DFT results

Calculations on the band of the O-H stretch of OH bonded to Hf (one mode per cell) at the reacting site after the step Hf-O-H* + GaMe3 → Hf-O-GaMe2* + CH4 (earlier: HfCl4 binds at O-H and loses Cl as HCl, then H2O replaces the grafted group's Cl with OH, releasing HCl (three times)) on (101)-oriented alpha-cristobalite SiO$_{2}$ with 4.9 Q3 Si-OH surface sites per nm² (1.6 nm² cell) with DFT (PBEsol) (remark: not checked against measurements; the product may have lower forms; rough, from few k-points) yield an infrared intensity (per cell, summed over both in-plane directions) of 130 km/mol.

Calculations on the band of the Si-H stretch of SiH bonded to three Si (one mode per cell) at the reacting site after the step Si2H6(g) → SiH3* + SiH3* (at two bonded surface atoms (bare Si and bare Ge)) on otherwise H-covered Si(110) (1.3 nm² cell) with DFT (PBEsol) (remark: not checked against measurements; the product may have lower forms) yield an infrared intensity (per cell, field normal to the surface) of 5.4 km/mol.